Simulation summary

We ran HSE06 on r²SCAN geometries on an O atom (bonded to 4 Zn at 1.91 to 2.08 Å) in amorphous Ga-Zn oxide (Ga:Zn = 1:5) (defect-free, quenched sample 3) (remark: such values missed their lab check; a learned potential made the glass) and found that its quadrupole coupling C_Q of ¹⁷O is -2.75 MHz.
When the gas-phase dissociative electron attachment e⁻ + PtCl2(cod) → PtCl(cod) + Cl⁻ (cod: 1,5-cyclooctadiene) is calculated with ωB97M-V//ωB97X-D3(BJ) (remark: not checked against measurements), the thermochemical threshold energy at 0 K is 0.04 eV.
We ran HSE06 on r²SCAN geometries on an O atom (bonded to 3 In; 2.75 Å from the defect) at an O vacancy holding two H (charge 0; as two H on metals; the missing O was bonded to 4 In; nearest metals In at 2.2 Å, In at 2.2 Å, In at 2.2 Å, In at 2.4 Å and In at 3.7 Å) in amorphous In-Ga mixed oxide with a molar In-to-Ga ratio of 3:1 (remark: such values missed their lab check; a learned potential made the glass) and found that its quadrupole coupling C_Q of ¹⁷O is 5.37 MHz.
We ran rev-vdW-DF2 on the band of the symmetric Mo-O stretch of O bonded to Mo and three Zn (mixed with the Zn-O stretch of O bonded to Mo and three Zn; one mode per cell) at the reacting site after the step MoO2Cl2 → MoO2Cl* + Cl* on bare wurtzite ZnO(10-10) (simulation cell of 1.3 nm²) (remark: not checked against measurements; the product may have lower forms) and found that its infrared intensity (per cell, field normal to the surface) is 42 km/mol.
When gaseous PtI3 (name: platinum triiodide) is calculated with G0W0@ωB97X-D3(BJ)//ωB97X-D3(BJ) (remark: not checked against measurements), the binding energy of occupied level 7 (counted from the highest, with levels of like energy grouped) is 10.1 eV, the binding energy of occupied level 8 (counted from the highest, with levels of like energy grouped) is 10.2 eV, the binding energy of occupied level 9 (counted from the highest, with levels of like energy grouped) is 10.4 eV, the binding energy of occupied level 10 (counted from the highest, with levels of like energy grouped) is 10.7 eV, the binding energy of occupied level 11 (counted from the highest, with levels of like energy grouped) is 11.1 eV and the binding energy of occupied level 12 (counted from the highest, with levels of like energy grouped) is 11.8 eV.
We ran hybrid DFT (HSE06) on V_O defect in the interface region of a-HfO2 on a-In2O3 (5.4 Å from interface 1 in a-HfO2, coordinated by 2 Hf) (remark: one site in one model; one charge is only metastable; a nearby site is lower; a lower state of another sort isn't counted; not converged with the cell's size; a lower structure may be missing; this method missed its lab check) and found that its transition level above valence band of amorphous In2O3 (+2/+1) is 3.68 eV, its transition level below conduction band of amorphous In2O3 (+2/+1) is -1.65 eV, its transition level above valence band of amorphous HfO2 (+2/+1) is 3.94 eV, its transition level below conduction band of amorphous HfO2 (+2/+1) is 1.61 eV, its transition level above valence band of amorphous In2O3 (+2/0) is 3.33 eV and its transition level below conduction band of amorphous In2O3 (+2/0) is -1.29 eV.
When the P interstitial in zinc blende AlAs is calculated with G0W0@r²SCAN + r²SCAN relaxation energies (remark: a lower state may be missing; the guest may have taken a host atom's site; a charge may not be stable; an unsure finite-size correction; may be too deep; not converged with the cell's size; not checked against measurements), the transition level above valence band (+3/+1) is 0.17 eV.
We ran r²SCAN+rVV10 on the band of the symmetric C-H stretch of CH3 bonded to N (4 modes per cell) at the reacting site after the step O-SiMe3* + ZrCp(NMe2)3 → O-Zr(C5H5)(NMe2)2* + SiMe3(NMe2) (earlier: SiMe3(NMe2) binds at O-H and loses NMe2 as HNMe2) on α-cristobalite SiO2(101) surface with 4.9 single silanol groups per nm² (simulation cell of 1.6 nm²) (remark: such values missed their lab check in r2SCAN+rVV10; the product may have lower forms) and found that its harmonic wavenumber (intensity-weighted mean) is 2951 cm-1, its anharmonic wavenumber (Morse estimate) is 2816 cm-1 and its harmonic wavenumber with D in place of H is 2120 cm-1.
We ran ωB97M-V/C-PCM//B3LYP-D4 on Sc-N bond breaking by acid hydrolysis (H3O⁺, aqueous) in the Sc(OH)2(H2O)-NHSc(OH)2(H2O) cluster model of ScN (3 extra explicit H2O, [etchant] = 1 M, hydrolysis pathway) (remark: this method missed its lab check; the change with temperature is unreliable; the metal has fewer neighbors than in many solids, so may react far more easily than its film; the metal may hold too few waters; ωB97M-V's barriers on metals are below measured ones; forms with a further bridge, which can be much lower, were left out) and found that its log10 of the Eyring rate per bond in s⁻¹ (80 °C, 1 mol/L of etchant) is 4.8 and its log10 of the Eyring rate per bond in s⁻¹ (160 °C, 1 mol/L of etchant) is 6.1.
We ran DFT (r2SCAN) on a complex of a Nb-for-Zr substitution and a Hf-for-Zr substitution in monoclinic ZrO2 (charge +1, atom: Nb with 7 O at 1.92 to 2.28 Å, part of the defect) and found that its Bader charge of Nb (ground state) is 2.83 e.
When the transition state of the gas-phase ligand exchange WH2Cp2 + Al(C2H5)3 → WH(C2H5)Cp2 + AlH(C2H5)2 (reaction path with spin multiplicity 1) is calculated with ωB97X-D3(BJ), the Al-H distance (forming bond) is 1.62 Å and the Al-H Mayer bond order (forming bond) is 0.68.
We ran rev-vdW-DF2 on CH3CHNCH3 adsorbed on Al/Cu-terminated η2-CuAl(001) (axes b < c < a) (remark: this method missed its lab check) and found that its adsorption energy (negative if bound) is -1.81 eV and its formation energy (against CH4(g), NH3(g) and H2(g)) is 1.65 eV.
We ran r²SCAN+rVV10 on a C atom (bonded to 2 C and N) of intact adsorbed aniline on clean (110)-oriented In0.5Ga0.5As surface (surface concentration Γ = 0.69 nm⁻²) (remark: the alloy is an ordered stand-in) and found that its shortest bond length C-C is 1.39 Å, its longest bond length C-C is 1.40 Å, its bond length C-N is 1.43 Å and its height above the adsorbate-free surface's top heavy atom is 1.9 Å.
When perovskite BaTiO3:Sr,Zr (4 Sr_Ba + 4 Zr_Ti per 8 f.u.) (one SQS realization, zero-stress geometry, s.g. P1, a ≤ b ≤ c in pseudocubic notation) is calculated with DFT (LDA) (remark: not checked against measurements; the cell is polar, so this may be a frozen ferroelectric's response; includes local shifts around the defects), the ionic polarization from formal charges is 12.4 μC/cm².
When the aqueous cleavage of the Si-C bond of Si(OSiH3)2(OH)-CH3 (a cluster model of a low-k organosilicate) by H3PO4 (3 further explicit waters, etchant at 1 mol/L, an alternative to the lowest path found, associative path) is calculated with ωB97M-V/SMD//B3LYP-D4 (remark: this method missed its lab check), the Gibbs energy barrier at 25 °C (largest rise from the reactants or any minimum reached first) is 194.1 kJ/mol.
We ran binary-encounter-Bethe (BEB) theory on Hartree-Fock orbitals with an ωB97M-V threshold on gaseous PMe2(OiPr) (name: isopropoxydimethylphosphine) (remark: not checked against measurements) and found that its electron-impact ionization rate coefficient (Maxwellian electrons, kT = 2 eV) is 5e-16 m³/s, its electron-impact ionization rate coefficient (Maxwellian electrons, kT = 3 eV) is 3.6e-15 m³/s, its electron-impact ionization rate coefficient (Maxwellian electrons, kT = 5 eV) is 2.3e-14 m³/s and its electron-impact ionization rate coefficient (Maxwellian electrons, kT = 10 eV) is 1.2e-13 m³/s.